Calculated properties

## Rb4U5O16Cl2 (space group P2_1/c)
r²SCAN with spin–orbit coupling results
valence spin splitting: 0.00 meV
valence spin splitting coefficient α: 0.00 eV Å
conduction spin splitting: 0.00 meV
conduction spin splitting coefficient α: 0.00 eV Å

## C17H13ClN2O (space group P-1)
r²SCAN with spin–orbit coupling results
valence spin splitting: 0.00 meV
valence spin splitting coefficient α: 0.00 eV Å
conduction spin splitting: 0.00 meV
conduction spin splitting coefficient α: 0.00 eV Å

## ordered Rb1.5Na0.5SeO3 (space group P-3m1)
r²SCAN with spin–orbit coupling results
valence spin splitting: 0.00 meV
valence spin splitting coefficient α: 0.00 eV Å
conduction spin splitting: 0.00 meV
conduction spin splitting coefficient α: 0.00 eV Å

## LaLuO3 (space group R-3)
r²SCAN with spin–orbit coupling results
valence spin splitting: 0.00 meV
valence spin splitting coefficient α: 0.00 eV Å
conduction spin splitting: 0.00 meV
conduction spin splitting coefficient α: 0.00 eV Å

## Si (space group Cmcm)
r²SCAN with spin–orbit coupling results
valence spin splitting: 0.00 meV
valence spin splitting coefficient α: 0.00 eV Å
conduction spin splitting: 0.00 meV
conduction spin splitting coefficient α: 0.00 eV Å

## Ba2Y(BO3)2Cl (space group P21/m)
r²SCAN with spin–orbit coupling results
valence spin splitting: 0.00 meV
valence spin splitting coefficient α: 0.00 eV Å
conduction spin splitting: 0.00 meV
conduction spin splitting coefficient α: 0.00 eV Å

## KYP2O6 (space group C2/c)
r²SCAN with spin–orbit coupling results
valence spin splitting: 0.00 meV
valence spin splitting coefficient α: 0.00 eV Å
conduction spin splitting: 0.00 meV
conduction spin splitting coefficient α: 0.00 eV Å

## VO(PO4) (space group P2_1/c)
r²SCAN with spin–orbit coupling results
valence spin splitting: 0.00 meV
valence spin splitting coefficient α: 0.00 eV Å
conduction spin splitting: 0.00 meV
conduction spin splitting coefficient α: 0.00 eV Å

## C4H10O (space group P1)
r²SCAN with spin–orbit coupling results
valence spin splitting: 0.00 meV
conduction spin splitting: 1 meV

## SrS2O7 (space group P-1)
r²SCAN with spin–orbit coupling results
valence spin splitting: 0.00 meV
valence spin splitting coefficient α: 0.00 eV Å
conduction spin splitting: 0.00 meV
conduction spin splitting coefficient α: 0.00 eV Å

## C26H24CdF2N8O10 (space group P-1)
r²SCAN with spin–orbit coupling results
valence spin splitting: 0.00 meV
valence spin splitting coefficient α: 0.00 eV Å
conduction spin splitting: 0.00 meV
conduction spin splitting coefficient α: 0.00 eV Å

## KTlB2Br8 (space group R-3)
r²SCAN with spin–orbit coupling results
valence spin splitting: 0.00 meV
valence spin splitting coefficient α: 0.00 eV Å
conduction spin splitting: 0.00 meV
conduction spin splitting coefficient α: 0.00 eV Å